Calculated properties

formula	space group	theory	result
NiGd2BaO5	Immm, no. 71	PBEsol	mean linear thermal expansion coefficient at room temperature (full QHA, PBEsol) 13.5 10⁻⁶/K; absolute ratio of negative- to positive-Grüneisen mode contributions to thermal expansion at room temperature (PBEsol) 0.00 %
Zn2SrO3	Cmc2_1, no. 36	PBEsol	mean linear thermal expansion coefficient at room temperature (full QHA, PBEsol) 5.6 10⁻⁶/K; absolute ratio of negative- to positive-Grüneisen mode contributions to thermal expansion at room temperature (PBEsol) 18 %; lowest principal value of the thermal expansion tensor at room temperature from PBEsol -3.9 10⁻⁶/K; largest eigenvalue of the PBEsol thermal expansion tensor α_ij at room temperature 17.4 10⁻⁶/K